First-principles data

Lu2Sc4Al2N (I4/mmm, tetragonal) by r2SCAN -> heat of formation -0.72 eV per atom
CaAl4 (I4/mmm, tetragonal), (100)-oriented surface, 8.6 Å film by HISS (remark: doubtful) -> electronic density of states near the Fermi level (within about 0.2 eV) 0.311 states/eV per atom